Relaxed structures from a DFT study of these cases:
- N on O's site near the interface of amorphous HfO2 on amorphous InGaZn4O7
- N on O's site with added H near the interface of amorphous HfO2 on amorphous InGaZn4O7

They can include metastable forms and reference structures, such as a clean host or a free molecule. Learned potentials proposed many of the starting structures, and made any amorphous part.

A periodic cell (Ga11HHf40In11NO156Zn44, charge +5, net moment 1 μB), relaxed in HSE06:
264
Lattice="11 0 0 0 11 0 0 0 26.5684" pbc="T T T"
O 4.407 8.53 0.192
In 2.356 2.58 0.521
O 10.918 7.044 0.611
O 2.805 6.448 0.716
O 9.68 9.463 0.775
Zn 0.16 10.819 0.808
Zn 7.283 7.104 1.119
O 6.802 9.036 1.113
O 1.347 4.25 1.167
Zn 5.716 1.687 1.279
O 6.147 5.499 1.363
Zn 2.76 8.382 1.367
In 8.104 10.62 1.462
O 1.739 9.948 1.595
O 4.978 10.909 1.554
Zn 4.412 6.032 1.911
O 10.245 0.968 2.08
Zn 10.127 8.047 2.097
Zn 3.196 0.017 2.267
O 2.428 1.9 2.545
O 5.314 3.07 2.543
O 8.705 3.793 2.603
Zn 1.674 5.428 2.565
Zn 5.404 9.17 2.577
Zn 6.765 4.277 2.757
O 8.552 7.022 2.791
O 7.49 1.032 2.866
O 4.129 7.731 2.865
Ga 9.025 2.053 2.971
Zn 0.726 1.404 3.327
O 3.394 5.232 3.488
O 0.301 6.108 3.766
In 3.765 3.037 3.865
In 9.186 5.332 3.893
O 10.161 9.043 3.895
O 6.618 9.58 4.044
Zn 8.129 8.391 4.149
O 3.958 10.67 4.066
Zn 5.952 0.426 4.208
O 10.068 1.835 4.519
Ga 3.516 6.922 4.482
O 2.062 8.279 4.495
O 7.183 4.905 4.631
Ga 0.317 7.785 4.695
Zn 10.228 10.822 4.925
Ga 2.639 9.973 5.045
O 1.26 0.307 5.085
O 5.179 2.019 5.136
O 2.29 3.24 5.391
Zn 1.022 4.853 5.417
Zn 6.518 3.338 5.581
O 10.086 4.697 5.743
O 4.785 7.397 5.787
O 7.611 7.752 5.942
Zn 5.983 9.007 5.89
O 2.484 5.999 6.008
Zn 6.402 6.137 6.059
Zn 9.639 2.783 6.228
Ga 1.611 1.739 6.302
O 10.542 7.617 6.299
O 9.07 10.611 6.391
O 6.189 10.805 6.655
O 5.322 4.506 6.784
O 3.053 9.448 6.759
Zn 4.848 1.156 6.907
O 7.81 2.448 6.883
Zn 9.001 8.797 6.887
Zn 3.416 4.56 6.988
Zn 3.112 7.548 7.057
O 0.262 2.478 7.227
Ga 7.77 0.575 7.263
In 9.65 6.084 7.326
O 2.933 1.131 7.477
O 7.681 5.516 7.793
Ga 2.54 10.385 8.221
In 6.511 3.882 8.453
O 5.317 2.139 8.588
O 9.119 7.888 8.639
O 0.746 10.545 8.551
O 2.583 4.086 8.749
O 1.362 7.881 8.676
Zn 0.576 3.602 8.78
O 10.634 5.258 8.907
O 3.322 6.942 8.941
O 8.109 0.307 9.053
O 6.158 8.422 9.149
Zn 3.386 2.34 9.183
In 7.283 6.781 9.402
N 2.07 7.248 9.53
O 3.65 10.04 9.61
In 10.535 8.955 9.713
Ga 0.628 0.796 9.895
O 5.625 5.343 9.914
O 10.607 2.301 9.993
Zn 4.443 8.305 10.023
In 6.991 9.931 10.244
Zn 8.588 1.692 10.35
O 7.396 3.323 10.434
In 3.482 5.22 10.397
O 2.314 1.331 10.53
Zn 5.751 1.864 10.466
Ga 10.332 5.972 10.543
O 4.277 3.077 10.991
O 8.467 6.177 10.977
O 10.839 10.561 10.99
O 0.039 7.513 11.154
O 6.714 0.609 11.376
O 8.503 9.111 11.386
Zn 5.842 4.237 11.541
O 3.871 7.107 11.628
In 3.547 10.81 11.566
Zn 8.536 4.367 11.743
H 1.092 10.04 11.706
O 10.536 4.585 11.756
Zn 1.928 7.751 11.797
O 5.241 9.431 11.762
Zn 10.813 2.652 11.953
O 2.355 4.751 12.142
Zn 2.717 2.713 12.208
O 1.9 9.725 12.207
O 9.124 1.653 12.334
Zn 9.365 10.637 12.254
Zn 8.371 7.55 12.545
Ga 5.022 7.958 12.834
O 1.098 1.851 13.103
Zn 6.258 0.012 13.188
Zn 0.624 5.49 13.152
O 5.268 4.314 13.334
O 4.296 0.62 13.351
O 6.572 7.151 13.411
O 8.302 4.21 13.632
O 1.494 7.209 13.624
Zn 3.48 5.019 13.781
Ga 8.384 2.38 13.929
O 9.548 6.753 13.903
O 10.205 10.023 13.885
Zn 0.933 0.022 13.958
O 6.66 1.838 14.023
O 3.108 3.034 14.238
Zn 6.651 5.243 14.168
Zn 10.806 8.182 14.231
O 7.184 9.74 14.348
O 4.452 8.423 14.551
O 0.036 4.363 14.688
Hf 4.954 2.404 14.838
O 2.143 9.896 15.037
Zn 4.026 10.425 14.962
Hf 1.263 2.806 15.051
O 9.383 1.582 15.231
Hf 9.375 5.355 15.411
Hf 2.495 7.785 15.386
Hf 8.815 10.438 15.444
O 3.113 5.856 15.491
Hf 6.623 8.009 15.55
O 7.393 6.074 15.726
O 0.978 1.057 15.8
O 4.78 0.857 16.135
O 5.184 3.906 16.123
O 0.615 7.803 16.061
O 8.233 3.874 16.248
O 8.488 8.484 16.201
O 10.386 10.011 16.591
O 7.616 0.533 16.652
O 2.054 3.454 16.763
O 5.841 9.229 16.94
O 5.382 6.648 17.001
Hf 1.398 10.4 17.016
O 9.848 6.103 17.215
O 2.942 8.808 17.155
Hf 8.826 2.185 17.256
Hf 3.507 4.827 17.278
Hf 6.703 4.82 17.472
Hf 10.167 8.119 17.494
Hf 5.923 0.189 17.758
O 10.328 3.559 17.939
O 2.102 0.82 18.146
Hf 4.537 8.02 18.179
O 10.201 1.051 18.302
O 7.342 2.961 18.389
Hf 1.008 2.414 18.479
O 3.069 6.391 18.524
O 5.012 4.392 18.594
O 0.481 9.369 18.627
O 7.75 5.952 18.841
O 8.85 8.718 19.007
O 4.811 9.948 18.986
O 7.53 0.366 19.128
O 2.483 3.875 19.119
Hf 9.694 5.17 19.198
O 5.164 1.548 19.253
O 0.32 6.863 19.415
Hf 9.382 10.714 19.638
O 5.642 7.492 19.874
Hf 4.242 3.247 20.117
Hf 1.869 5.642 20.184
Hf 7.715 7.644 20.293
O 0.712 1.862 20.393
Hf 7.295 2.073 20.413
O 8.781 3.695 20.404
O 0.201 4.44 20.39
Hf 1.071 8.748 20.431
Hf 4.405 0.007 20.599
O 2.461 10.267 20.615
O 9.084 1.231 20.947
O 9.05 6.372 21.026
O 2.632 7.505 21.05
O 5.956 3.509 21.123
O 10.902 10.321 21.051
O 3.371 1.69 21.177
O 3.426 4.798 21.363
O 8.389 9.567 21.379
O 6.209 0.552 21.482
Hf 10.265 2.864 21.465
Hf 4.723 7.421 21.733
Hf 1.594 0.707 21.812
O 4.794 9.464 21.906
O 10.976 7.954 22.105
O 6.775 7.956 22.194
O 1.224 5.748 22.411
O 1.324 2.923 22.677
O 5.71 5.925 22.718
Hf 6.688 10.007 22.667
O 7.656 2.486 22.794
Hf 9.999 6.095 22.776
Hf 9.982 9.857 22.877
Hf 6.397 4.072 23.038
O 1.511 9.653 23.004
O 10.862 0.931 23.082
O 10.127 4.016 23.121
Hf 2.608 4.319 23.198
Hf 1.672 7.599 23.355
O 3.713 7.503 23.491
O 2.628 0.796 23.63
O 4.503 3.408 23.551
O 8.123 5.414 23.654
O 8.981 7.987 23.723
O 8.304 10.743 23.736
Hf 7.03 7.092 24.16
O 5.738 0.576 24.282
Hf 0.295 2.434 24.512
Hf 7.685 1.474 24.58
Hf 4.1 1.71 24.624
O 0.048 6.756 24.566
O 6.163 8.941 24.576
O 2.44 5.713 24.76
Zn 8.933 4.092 24.942
O 10.741 9.738 24.865
Hf 1.822 10.377 24.9
O 2.27 3.078 25.022
O 6.904 3.431 25.092
O 9.418 2.086 25.224
O 5.556 6.097 25.336
O 2.124 8.407 25.273
Hf 3.855 7.117 25.489
O 10.796 4.194 25.59
Hf 9.864 8.083 25.66
O 3.648 10.958 25.763
O 1.027 1.035 26.044
O 8.139 7.108 25.968
Hf 5.499 10.127 26.142
Hf 0.977 5.616 26.221
Zn 5.737 4.362 26.317
O 7.046 0.646 26.524
O 4.452 2.639 26.49

A periodic cell (Ga11Hf40In11NO156Zn44, charge +5), relaxed in r2SCAN:
263
Lattice="11 0 0 0 11 0 0 0 26.5684" pbc="T T T"
O 4.388 8.542 0.2
In 2.354 2.557 0.518
O 10.924 7.044 0.612
O 2.788 6.461 0.753
O 9.685 9.455 0.773
Zn 0.15 10.813 0.786
Zn 7.298 7.117 1.123
O 6.804 9.039 1.087
O 1.345 4.237 1.173
Zn 5.735 1.694 1.283
O 6.177 5.506 1.359
Zn 2.746 8.399 1.375
In 8.11 10.626 1.49
O 4.978 10.917 1.556
O 1.711 9.952 1.654
Zn 4.438 6.035 1.877
O 10.198 0.926 2.081
Zn 10.178 8.068 2.095
Zn 3.205 0.007 2.274
O 5.315 3.096 2.519
Zn 1.708 5.469 2.522
O 2.419 1.882 2.56
O 8.72 3.803 2.577
Zn 5.425 9.175 2.562
Zn 6.782 4.282 2.753
O 8.59 7.031 2.767
O 4.161 7.735 2.843
O 7.454 1.072 2.878
Ga 9.014 2.064 2.976
Zn 0.712 1.371 3.301
O 3.42 5.232 3.465
O 0.353 6.126 3.763
In 3.764 3.049 3.854
In 9.23 5.34 3.873
O 10.2 9.056 3.896
O 6.691 9.585 3.99
Zn 8.19 8.388 4.133
O 4.003 10.668 4.071
Zn 5.973 0.428 4.237
Ga 3.554 6.912 4.44
O 10.079 1.836 4.514
O 2.112 8.29 4.494
O 7.218 4.912 4.627
Ga 0.362 7.801 4.701
Zn 10.239 10.826 4.911
Ga 2.667 9.992 5.048
O 1.279 0.313 5.091
O 5.166 2.039 5.144
O 2.328 3.276 5.439
Zn 1.073 4.9 5.407
Zn 6.518 3.349 5.546
O 10.137 4.698 5.729
O 4.887 7.405 5.712
Zn 6.069 9.011 5.832
O 7.681 7.755 5.935
O 2.565 6.019 6.009
Zn 6.476 6.126 6.077
Zn 9.659 2.799 6.22
Ga 1.619 1.757 6.301
O 10.592 7.628 6.312
O 9.112 10.623 6.409
O 6.193 10.834 6.524
O 5.356 4.506 6.797
O 3.072 9.472 6.774
Zn 4.84 1.161 6.907
O 7.82 2.461 6.851
Zn 9.059 8.809 6.913
Zn 3.448 4.521 6.978
Zn 3.353 7.593 6.958
Ga 7.757 0.583 7.212
O 0.254 2.449 7.236
In 9.676 6.078 7.321
O 2.925 1.145 7.508
O 7.702 5.501 7.775
Ga 2.587 10.409 8.254
In 6.572 3.824 8.442
O 1.375 7.581 8.417
O 5.355 2.079 8.605
O 9.106 7.874 8.648
Zn 0.652 3.555 8.794
O 2.647 4.076 8.775
O 3.346 6.871 8.818
O 10.664 5.206 8.889
O 0.865 10.346 8.857
O 7.949 0.327 9.013
O 6.114 8.358 9.088
Zn 3.456 2.325 9.239
N 2.026 6.925 9.166
In 7.295 6.748 9.416
O 3.809 10.084 9.558
O 10.785 2.318 10.047
O 5.662 5.309 9.966
Zn 4.43 8.3 10.017
In 10.25 9.039 9.957
Ga 0.71 0.692 10.126
In 6.913 9.898 10.216
Zn 8.83 1.576 10.288
O 7.477 3.239 10.39
Zn 5.926 1.785 10.465
In 3.545 5.149 10.479
Ga 10.366 5.933 10.526
O 2.381 1.354 10.621
O 10.216 10.895 10.818
O 4.375 3 11.022
O 8.507 6.117 10.977
O 0.156 7.499 11
O 8.44 9.011 11.375
O 6.848 0.529 11.477
O 3.741 7.16 11.541
Zn 5.937 4.145 11.563
In 3.572 10.776 11.566
Zn 8.581 4.265 11.743
O 5.256 9.382 11.725
O 10.583 4.602 11.794
Zn 1.864 7.969 11.853
Zn 10.867 2.67 12.016
O 1.782 9.879 11.97
O 2.384 4.686 12.19
Zn 2.783 2.635 12.263
O 9.112 1.819 12.385
Zn 9.064 10.718 12.357
Zn 8.293 7.465 12.55
Ga 4.953 7.937 12.815
O 1.075 1.765 13.204
Zn 0.687 5.503 13.159
Zn 6.254 0.027 13.271
O 5.256 4.289 13.327
O 4.324 0.623 13.35
O 6.494 7.131 13.416
Zn 0.971 10.793 13.513
O 8.278 4.272 13.645
O 1.435 7.274 13.597
Zn 3.477 4.968 13.833
O 10.138 10.03 13.825
O 9.508 6.769 13.894
Ga 8.386 2.447 14.003
O 6.669 1.855 14.075
Zn 6.598 5.234 14.212
O 3.084 2.986 14.26
Zn 10.722 8.203 14.272
O 7.22 9.733 14.346
O 4.362 8.496 14.487
O 0.051 4.375 14.692
Hf 4.948 2.415 14.864
O 2.024 10.055 15.022
Zn 3.952 10.467 14.957
Hf 1.2 2.771 15.079
O 9.419 1.589 15.252
Hf 2.47 7.829 15.349
Hf 9.369 5.372 15.398
O 3.115 5.922 15.455
Hf 8.857 10.454 15.475
Hf 6.658 8.032 15.554
O 7.384 6.083 15.74
O 0.597 7.755 16.035
O 4.745 0.864 16.146
O 5.194 3.949 16.1
O 8.256 3.864 16.234
O 8.508 8.479 16.211
O 0.834 1.342 16.324
O 10.428 9.993 16.587
O 7.62 0.534 16.662
O 2.105 3.55 16.718
O 5.846 9.23 16.93
O 5.341 6.641 17
O 2.968 8.865 17.066
Hf 1.419 10.448 17.056
O 9.829 6.086 17.214
Hf 8.853 2.186 17.284
Hf 3.517 4.911 17.273
Hf 6.707 4.818 17.475
Hf 10.223 8.085 17.535
Hf 5.909 0.199 17.76
O 10.334 3.547 18.018
Hf 4.516 8.034 18.169
O 2.246 0.734 18.298
O 10.158 0.995 18.346
Hf 1.075 2.341 18.327
O 7.338 2.965 18.383
O 3.035 6.454 18.521
O 5.001 4.408 18.585
O 0.593 9.317 18.601
O 7.727 5.959 18.834
O 8.869 8.714 19.008
O 4.797 9.953 18.981
O 7.473 0.359 19.15
O 2.431 3.902 19.111
O 5.154 1.571 19.247
Hf 9.672 5.172 19.205
O 0.266 6.855 19.357
Hf 9.314 10.713 19.666
O 5.615 7.492 19.864
Hf 4.208 3.265 20.101
Hf 1.829 5.645 20.194
O 0.697 1.913 20.335
Hf 7.69 7.659 20.292
Hf 7.256 2.085 20.426
O 8.739 3.699 20.422
O 0.121 4.547 20.521
Hf 1.07 8.771 20.453
Hf 4.376 0.021 20.59
O 2.447 10.272 20.654
O 9.037 1.23 20.972
O 8.992 6.38 21.038
O 10.876 10.332 21.037
O 5.92 3.525 21.124
O 2.605 7.505 21.053
O 3.356 1.717 21.169
Hf 10.247 2.855 21.443
O 3.42 4.824 21.351
O 8.352 9.566 21.379
O 6.17 0.564 21.498
Hf 4.697 7.412 21.727
Hf 1.564 0.759 21.774
O 4.766 9.461 21.894
O 10.952 7.925 22.084
O 6.747 7.957 22.195
O 1.24 5.747 22.441
O 1.34 2.93 22.655
O 5.686 5.924 22.725
Hf 10.006 6.049 22.742
Hf 6.653 10.009 22.675
O 7.624 2.479 22.799
Hf 9.964 9.849 22.878
Hf 6.387 4.075 23.041
O 1.451 9.64 22.998
O 10.847 0.953 23.063
O 10.125 3.963 23.15
Hf 2.617 4.324 23.202
Hf 1.648 7.602 23.366
O 3.693 7.509 23.497
O 2.626 0.777 23.599
O 4.501 3.404 23.558
O 8.125 5.409 23.64
O 8.962 8.005 23.721
O 8.288 10.748 23.729
Hf 7.024 7.089 24.153
O 5.722 0.56 24.291
Hf 0.264 2.459 24.491
Hf 7.679 1.471 24.59
Hf 4.084 1.696 24.611
O 0.025 6.742 24.557
O 6.139 8.931 24.582
O 2.442 5.7 24.792
O 10.71 9.753 24.866
Hf 1.795 10.386 24.884
O 2.244 3.07 25.015
Zn 8.899 4.103 24.975
O 6.911 3.445 25.108
O 9.411 2.063 25.238
O 5.543 6.093 25.343
O 2.099 8.419 25.284
Hf 3.848 7.121 25.493
O 10.751 4.196 25.618
Hf 9.851 8.079 25.653
O 3.618 10.964 25.775
O 1.006 1.03 26.045
O 8.133 7.091 25.964
Hf 5.487 10.136 26.14
Hf 0.96 5.602 26.227
Zn 5.721 4.353 26.329
O 7.041 0.652 26.535
O 4.455 2.637 26.48

A periodic cell (Ga11Hf40In11NO156Zn44, charge +4, net moment 1 μB), relaxed in r2SCAN:
263
Lattice="11 0 0 0 11 0 0 0 26.5684" pbc="T T T"
O 4.323 8.548 0.171
In 2.263 2.524 0.501
O 2.805 6.41 0.632
O 10.909 7.054 0.566
O 9.651 9.473 0.847
Zn 0.125 10.845 0.924
O 6.711 8.966 1.018
Zn 7.238 7.061 1.101
Zn 5.655 1.675 1.199
O 1.323 4.246 1.192
Zn 2.66 8.302 1.328
O 6.106 5.47 1.355
In 7.972 10.518 1.522
O 1.697 9.879 1.593
O 4.975 10.883 1.575
Zn 4.335 5.951 1.849
O 10.527 1.193 2.15
Zn 10.149 7.965 2.12
Zn 3.17 10.914 2.278
O 2.537 1.8 2.435
O 5.385 3.036 2.493
Zn 5.325 9.072 2.509
O 8.745 3.779 2.602
Zn 6.819 4.25 2.716
Zn 1.509 5.309 2.699
O 8.473 7.026 2.736
O 4.041 7.662 2.808
O 7.591 0.994 2.908
Ga 9.117 2.038 2.983
O 3.322 5.16 3.432
Zn 0.868 1.619 3.513
O 0.132 6.342 3.509
In 3.77 3 3.753
In 9.191 5.361 3.874
O 10.097 9.085 3.912
O 6.618 9.564 3.882
Zn 8.131 8.386 4.112
O 3.933 10.598 4.112
Zn 5.953 0.415 4.183
Ga 3.456 6.824 4.424
O 10.009 1.788 4.632
O 7.194 4.908 4.606
O 2.048 8.2 4.577
Ga 0.266 7.805 4.691
O 1.968 2.9 4.892
Zn 10.156 10.811 4.947
O 5.146 2.045 5.081
Ga 2.609 9.911 5.106
O 1.19 0.172 5.191
Zn 6.501 3.344 5.521
O 4.788 7.365 5.638
O 10.13 4.722 5.695
Zn 5.926 9.004 5.717
Zn 1.107 4.495 5.796
O 7.536 7.795 5.902
O 2.511 5.821 6.034
Zn 6.465 6.132 6.069
Zn 9.636 2.837 6.24
Ga 1.592 1.663 6.279
O 10.455 7.608 6.269
O 6.142 10.829 6.417
O 9.098 10.595 6.543
Zn 4.793 1.177 6.832
O 7.816 2.431 6.847
O 5.442 4.536 6.803
O 2.993 9.393 6.85
Zn 8.926 8.742 6.907
Zn 3.299 7.517 6.966
O 0.446 2.826 7.098
Ga 7.675 0.547 7.209
Zn 3.669 4.903 7.377
In 9.758 6.025 7.374
O 2.899 1.129 7.473
O 7.769 5.484 7.8
Ga 2.586 10.433 8.29
In 6.676 3.769 8.412
O 1.227 7.46 8.355
O 5.383 2.083 8.469
O 3.827 6.712 8.623
O 9.12 7.807 8.646
Zn 0.81 3.492 8.934
O 2.769 4.042 8.907
O 10.737 5.13 8.935
O 0.897 10.33 8.983
O 7.711 0.347 9.053
O 6.2 8.289 9.21
Zn 3.655 2.344 9.349
N 1.81 7.221 9.343
In 7.305 6.628 9.49
O 3.876 10.171 9.558
Zn 4.335 8.307 9.69
In 10.233 9.057 9.867
O 10.916 2.212 10.08
O 5.716 5.102 10.077
Zn 6.354 1.474 10.165
O 7.584 3.112 10.274
Ga 0.832 0.531 10.429
Zn 8.989 1.533 10.417
In 3.603 5.492 10.354
In 6.96 9.777 10.358
Ga 10.455 5.936 10.537
O 2.416 1.489 10.637
O 0.209 7.562 10.942
O 10.141 10.87 10.868
O 8.592 5.965 10.989
O 4.779 2.138 11.162
O 8.515 8.761 11.33
In 3.758 0.027 11.543
Zn 5.854 3.754 11.527
O 3.758 7.427 11.485
O 7.378 0.397 11.649
Zn 8.649 4.141 11.747
Zn 1.881 8.225 11.799
O 1.795 10.178 11.838
O 10.839 4.742 11.859
O 5.373 9.63 11.856
Zn 0.063 2.83 11.973
O 2.763 4.625 12.011
Zn 2.88 2.67 12.242
O 9.225 2.295 12.349
Zn 8.975 10.425 12.381
Zn 8.338 7.27 12.55
Ga 4.991 8.077 12.761
O 1.113 1.822 13.22
Zn 6.3 0.097 13.28
O 5.305 4.171 13.316
Zn 0.468 5.792 13.332
O 6.5 7.171 13.362
O 4.362 0.651 13.505
O 1.472 7.463 13.541
Zn 1.014 10.885 13.537
O 8.301 4.406 13.697
Zn 3.532 4.987 13.764
O 10.17 10.116 13.831
O 9.646 6.806 13.909
Ga 8.446 2.553 14.017
O 6.751 1.889 14.123
Zn 6.569 5.271 14.145
O 3.095 3.038 14.265
Zn 10.739 8.337 14.383
O 7.289 9.761 14.357
O 4.426 8.522 14.491
Hf 4.975 2.424 14.84
O 0.043 4.439 14.761
O 2.035 10.065 14.999
Zn 3.986 10.472 15.03
Hf 1.211 2.829 15.075
O 9.431 1.643 15.277
Hf 2.508 7.851 15.319
Hf 9.335 5.398 15.441
O 3.126 5.935 15.379
Hf 6.687 8.089 15.522
Hf 8.885 10.511 15.499
O 7.354 6.134 15.711
O 0.645 7.703 16.049
O 5.184 3.972 16.1
O 4.769 0.905 16.202
O 8.557 8.498 16.194
O 0.876 1.37 16.308
O 8.232 3.902 16.271
O 10.493 9.981 16.543
O 7.635 0.537 16.692
O 2.095 3.597 16.729
O 5.878 9.222 16.948
O 5.294 6.615 17.014
O 3.006 8.918 17.024
Hf 1.457 10.481 17.052
Hf 3.523 4.946 17.24
Hf 8.832 2.215 17.306
O 9.802 6.111 17.255
Hf 6.667 4.84 17.471
Hf 10.261 8.095 17.547
Hf 5.904 0.213 17.778
O 10.312 3.554 18.033
Hf 4.508 8.039 18.164
O 2.252 0.768 18.315
O 10.141 0.985 18.32
Hf 1.07 2.368 18.323
O 7.308 2.98 18.398
O 3.007 6.482 18.492
O 4.969 4.418 18.588
O 0.643 9.329 18.582
O 7.688 5.982 18.837
O 8.888 8.735 19.002
O 4.769 9.97 18.972
O 2.405 3.914 19.122
O 7.451 0.377 19.173
Hf 9.63 5.188 19.221
O 5.136 1.584 19.264
O 0.25 6.89 19.359
Hf 9.293 10.738 19.673
O 5.6 7.513 19.854
Hf 4.18 3.276 20.1
Hf 1.804 5.66 20.18
O 0.672 1.92 20.325
Hf 7.676 7.684 20.282
Hf 7.224 2.103 20.446
O 8.71 3.72 20.433
O 0.098 4.559 20.502
Hf 1.05 8.781 20.451
Hf 4.346 0.035 20.588
O 2.423 10.284 20.669
O 9.018 1.257 20.97
O 8.972 6.401 21.029
O 2.587 7.519 21.028
O 10.851 10.342 21.03
O 5.887 3.546 21.129
O 3.33 1.728 21.184
O 3.395 4.849 21.344
Hf 10.234 2.872 21.44
O 8.326 9.581 21.37
O 6.139 0.573 21.502
Hf 4.674 7.417 21.716
Hf 1.53 0.768 21.781
O 4.745 9.467 21.878
O 10.921 7.937 22.078
O 6.729 7.962 22.181
O 1.202 5.761 22.41
O 1.299 2.933 22.645
O 5.658 5.935 22.717
Hf 9.977 6.064 22.747
Hf 6.624 10.013 22.669
O 7.573 2.48 22.796
Hf 9.942 9.852 22.881
O 10.799 0.968 23.047
O 1.392 9.655 23.013
O 10.095 3.982 23.142
Hf 6.352 4.085 23.052
Hf 2.577 4.333 23.184
Hf 1.613 7.607 23.365
O 3.657 7.537 23.467
O 2.564 0.784 23.618
O 4.46 3.416 23.552
O 8.093 5.41 23.634
O 8.933 8.014 23.718
O 8.253 10.754 23.725
Hf 7.007 7.097 24.145
O 5.676 0.562 24.281
Hf 0.229 2.455 24.493
O 10.988 6.749 24.545
Hf 7.637 1.471 24.593
Hf 4.04 1.705 24.604
O 6.09 8.927 24.562
O 2.4 5.724 24.728
O 10.658 9.762 24.874
Hf 1.742 10.385 24.915
O 2.203 3.088 25.012
Zn 8.88 4.111 24.973
O 6.877 3.444 25.105
O 9.367 2.083 25.225
O 5.532 6.087 25.327
O 2.058 8.413 25.274
Hf 3.838 7.122 25.459
O 10.739 4.196 25.614
Hf 9.826 8.092 25.67
O 3.574 10.987 25.787
O 0.94 1.023 26.03
O 8.112 7.087 25.954
Hf 5.431 10.126 26.123
Hf 0.964 5.603 26.227
Zn 5.669 4.338 26.322
O 6.997 0.625 26.529
O 4.41 2.65 26.452
